First-principles data

MgInAlO₄ (space group #91)
functional: r2SCAN
E_form: -2.7 eV/atom

NdRhSi₃ (space group #107)
functional: r2SCAN
E_form: -0.8 eV/atom

Ba₄CuGa₄ (space group #137)
functional: r2SCAN
E_form: -0.4 eV/atom

Ni₂Pt (space group #62)
functional: r2SCAN
E_form: -0.1 eV/atom